Calculated properties

BaAuZn2Ge [I4mm, No. 107]; PBEsol; D(E) averaged from about 0.2 eV below to about 0.2 eV above EF: 0.357 states/eV per atom; GH: 31.63 GPa; isotropic Young's modulus in the Voigt–Reuss–Hill (VRH) scheme: 82.29 GPa; elastic stiffness coefficient c11: 117.7 GPa; elastic stiffness coefficient c12: 29.05 GPa; elastic stiffness coefficient c13: 56.21 GPa
Hf3Cr5 [Cmmm, No. 65]; MGGAC (remark: doubtful); net magnetization: 0.70 μ_B/atom
Ca2SnGeO6 [I4/m, No. 87], at the lattice parameters of Ca2TiGeO6; GW (G0W0 from PBEsol); calculated min. direct gap: 4.904 eV; median energy of optical transitions: 11.89 eV
ScGaWO6 [P-31c, No. 163]; PBEsol; elastic stiffness coefficient c33: 215.3 GPa; elastic stiffness coefficient c44: 84.88 GPa; Poisson's ratio (Hill): 0.303; vL (polycrystal): 6.596 km s⁻¹; aggregate shear-wave velocity VS: 3.507 km s⁻¹; ΘD (elastic): 522.6 K
V2TaC2 [C2/c], on the lattice of Zr2TaC2; PBEsol; bulk elastic modulus: 33 GPa
LiGe2 [R-3m, No. 166]; r2SCAN; lowest zone-centre optic mode frequency (negative when imaginary): 190.5 cm^-1
HfSi3O8 [C2/m, No. 12]; AM05; calculated E_gap: 3.33 eV
Sr4CuAuBi2 [P4/mmm]; mBJ (remark: doubtful: the gap is so narrow that the bands may be crossed or inverted); calculated min. direct gap: 0.296 eV